First-principles data

| Formula | Symmetry | Case | Method | Result |
|---|---|---|---|---|
| Be1 Ge1 N2 | No. 4 | - | HSE06 | E_form -0.7 eV atom⁻¹ |
| Cu8 Ge3 Ni1 (10-10) surface | No. 173 | treated as non-magnetic | r2SCAN | surface energy γ 1.2 J/m² |
| F2 La2 P1 | No. 164 | - | r2SCAN | volumetric mass density 5.51 g/cm^3; decomposition energy (negative if stable) 14 meV atom⁻¹; cohesive energy Ec 5.73 eV atom⁻¹; N(EF) 0.45 per eV per atom |
| K1 Se4 Zr2 | No. 62 | - | r2SCAN+rVV10 | average volume per atom 25 Å^3/atom |
| Cs3Pt6Sn2Ge4 | Fmmm | (001) surface | r2SCAN | work function Φ 1.2 eV |
| Ac1 H12 Ho3 O12 | No. 8 | - | r2SCAN | volumetric mass density 6.01 g/cm^3; decomposition energy (negative if stable) 18 meV atom⁻¹ |
| Ca2Hf7O16 | P-31m | (2-1-11) surface | r2SCAN | surface energy γ 0.9 J/m² |
| In1 O6 Sb1 Sr2 (0 1 0) surface | No. 14 | - | r2SCAN | surface energy γ 1.4 J/m² |
| La2 O6 U1 | No. 9 | - | r2SCAN | volumetric mass density 7.18 g/cm^3; decomposition energy (negative if stable) 34 meV atom⁻¹; cohesive energy Ec 7.01 eV atom⁻¹ |
| Cl4 H1 In5 O6 (0 0 1) surface | No. 11 | - | band alignment in G0W0 (on r2SCAN's bands) | quasiparticle ionisation energy (IE) from G_0W_0 8.80 eV; G0W0 electron affinity of the most stable surface 4.52 eV |
| In1 Mo1 O12 P3 | No. 148 | - | r2SCAN | average volume per atom 14 Å^3/atom |
| Bi2OSe2 | P4/nmm | - | the RPA on parting layers (on PBEsol's orbitals, with r2SCAN+D4's spacing and relaxation) | exfoliation energy in the random phase approximation 34.5 meV Å⁻² |